r²SCAN+rVV10 predicts that CsPa3O2N4 in C2/m, monoclinic has a shear modulus μ of 38 GPa and a Young's modulus of elasticity of 101 GPa.
r2SCAN meta-GGA gives Ca6MgO7 in R-3, rhombohedral a D_calc of 3.39 g/cm^3, a decomposition energy ΔE_d (compound minus competing phases) of 49 meV atom⁻¹ and an E_coh of 5.57 eV/atom.
r2SCAN meta-GGA predicts that YCoGa in Pnma has a D_calc of 6.62 g/cm^3, a decomposition energy ΔE_d (compound minus competing phases) of 52 meV atom⁻¹, an E_coh of 4.35 eV/atom and a density of states at the Fermi level of 0.59 per eV per atom.
r2SCAN meta-GGA gives a (021)-oriented PbPtCl4 surface in Cmc21, orthorhombic (remark: may be polar) a surface energy per unit area of 0.1 J/m^2.
r²SCAN+U predicts that CrMo2O6 in P42/mnm, tetragonal has a calculated smallest direct band-gap energy E_g,dir of 0.23 eV.
r²SCAN+D4 predicts that m-GaTe has an energy barrier for interlayer sliding of 1.31 meV/Å^2.
HSE06 hybrid DFT predicts that GaAlN2 in P-4m2 has a calculated smallest direct band-gap energy E_g,dir of 3.35 eV, a calculated SOC-corrected band gap of 3.34 eV, a D_calc of 4.76 g/cm^3 and a decomposition energy ΔE_d (compound minus competing phases) of 22 meV atom⁻¹.
r²SCAN+rVV10 predicts that K3Sc3Te2Se4 in P-3m1, trigonal has a compression modulus of 42 GPa.
HSE06 hybrid DFT predicts that Ca4Al6S13 in I-43m, cubic has a calculated smallest direct band-gap energy E_g,dir of 4.44 eV.
r2SCAN meta-GGA predicts that a (011)-oriented Ti3O surface in Pmma, orthorhombic has a surface energy per unit area of 2.3 J/m^2.
r²SCAN+rVV10 gives a (0001)-oriented Nb8Sn3C6 surface in P-6m2, hexagonal a WF of 5.2 eV.
r2SCAN meta-GGA predicts that a (001)-oriented CuSb surface in Pmma, orthorhombic has a WF of 4.4 eV.